According to PBE, VW in Cmmm, orthorhombic has a DOS near E_F (about ±0.2 eV) of 0.912 states/eV per atom and a Fermi-surface average of v_F of 4.882 10⁵ m/s.
According to PBE, Cr5VC4 in P-3m1, trigonal has a DOS near E_F (about ±0.2 eV) of 0.889 states/eV per atom.
At the r2SCAN+rVV10 level, VSiC2 in P3m1, trigonal (biaxially strained by +1.6% in the (0001) plane) shows a DOS near E_F (about ±0.2 eV) of 0.338 states/eV per atom.
At the PBEsol level, NiCuBC in Amm2 shows a DOS near E_F (about ±0.2 eV) of 0.357 states/eV per atom and a Fermi-surface average of v_F of 3.395 10⁵ m/s.
At the PBEsol level, WMo2 in Fmmm, orthorhombic (at the lattice parameters of NbMo2) shows a DOS near E_F (about ±0.2 eV) of 0.581 states/eV per atom and a Fermi-surface average of v_F of 7.089 10⁵ m/s.
According to PBEsol, IrCoSi4 in R-3m, rhombohedral (at 2 gigapascals) has a DOS near E_F (about ±0.2 eV) of 0.330 states/eV per atom.
At the PBEsol level, B2 ZrRu in Pm-3m (-1.2% biaxial strain in the (001) plane) shows a DOS near E_F (about ±0.2 eV) of 0.315 states/eV per atom, a Fermi-surface average of v_F of 6.970 10⁵ m/s, an E_strained − E_unstrained of 5.812 meV atom⁻¹ and a mean biaxial stress (tension positive) of -4.715 GPa.
At the PBE level, Cu4SSeTe2 in P3m1, trigonal shows a DOS near E_F (about ±0.2 eV) of 0.756 states/eV per atom.